First-principles data

Calculations on the reaction O-H* + Ru(cymene)(chd) → O-Ru(chd)(cymene·H)* (Ru(cymene)(chd) = (1,3-cyclohexadiene)(p-cymene)ruthenium) on TiN(111) capped by 1 ML O in the next-layer N positions, with one in three O bearing H (0.93 nm² cell, gas at 10 Pa) with transition-state theory on rev-vdW-DF2//r²SCAN+rVV10 (remark: this method missed its lab check on sticking probabilities; crowded by its periodic images; from a constrained structure, not a true saddle; the product can fall back, so it assumes a further step that takes 1 s; with estimated vibrations) yield a log10 of the net rate per site in s⁻¹, ignoring competing reactions (150 °C) of -17.0, a log10 of the net rate per site in s⁻¹, ignoring competing reactions (250 °C) of -16.7, a log10 of the net rate per site in s⁻¹, ignoring competing reactions (350 °C) of -16.4 and a log10 of the net rate per site in s⁻¹, ignoring competing reactions (450 °C) of -16.2.

Calculations on the reaction MoF6 → MoF5* + F* on aminated monoclinic HfO2(001) surface with 3.8 NH2 and 3.8 OH groups per nm² (all in bridging sites) (1.06 nm² cell, gas at 10 Pa) with transition-state theory on HSE06-D3(BJ)//r²SCAN+rVV10 (remark: r2SCAN+rVV10 missed its lab check on sticking probabilities; includes a surface proton's move; other bonds change too; the product can fall back, so it assumes a further step that takes 1 s; the slab has a lower form) yield a log10 of the net rate per site in s⁻¹, ignoring competing reactions (150 °C) of 4.2, a log10 of the net rate per site in s⁻¹, ignoring competing reactions (250 °C) of 4.2, a log10 of the net rate per site in s⁻¹, ignoring competing reactions (350 °C) of 4.0 and a log10 of the net rate per site in s⁻¹, ignoring competing reactions (450 °C) of 2.1.

Calculations on the reaction [C4H9S]* + Ru(tmm)(CO)3 → [C4H9S]Ru(tmm)(CO)2* + CO (Ru(tmm)(CO)3 = tricarbonyl(trimethylenemethane)ruthenium) at a full inhibitor layer of butanethiol (bound by BuSH → C4H9S* + ½ H2; 6.1 per nm²), less one molecule per cell, on bare Cu(111) (1.48 nm² cell, gas at 10 Pa) with transition-state theory on r²SCAN+rVV10 (remark: not checked against measurements; a higher saddle may lie on the way; from a constrained structure, not a true saddle; with estimated vibrations) yield a log10 of the net rate per site in s⁻¹, ignoring competing reactions (150 °C) of -29.6, a log10 of the net rate per site in s⁻¹, ignoring competing reactions (250 °C) of -24.1 and a log10 of the net rate per site in s⁻¹, ignoring competing reactions (350 °C) of -20.4.

With transition-state theory on HSE06-D3(BJ)//r²SCAN+rVV10, we obtain for the reaction O-H* + CCTBA → O-Co2(CO)6(C6H10·H)* (CCTBA = dicobalt hexacarbonyl tert-butylacetylene) on methylated amorphous SiO2 with 2.8 Si-CH3/nm² and 1.4 OH/nm² (model of SiOCH) (1.45 nm² cell, gas at 10 Pa) (remark: r2SCAN+rVV10 missed its lab check on sticking probabilities; a lower path may exist; one patch of a glass that a learned potential made; the product can fall back, so it assumes a further step that takes 1 s; the slab may have a lower form; with estimated vibrations) a log10 of the net rate per site in s⁻¹, ignoring competing reactions (150 °C) of -20.7, a log10 of the net rate per site in s⁻¹, ignoring competing reactions (250 °C) of -18.1, a log10 of the net rate per site in s⁻¹, ignoring competing reactions (350 °C) of -17.7 and a log10 of the net rate per site in s⁻¹, ignoring competing reactions (450 °C) of -17.5.